Simulation summary

Compound  Functional  Remark  Transition-state energy relative to the adsorbed reactant [eV]
bond scission step c-[C(CCH)CHCHCHCH]* → c-[C(C)CHCHCHCH]* + CH* on Mo(110)  optB88-vdW//rev-vdW-DF2  the same calculation in rev-vdW-DF2 missed its lab check  1.12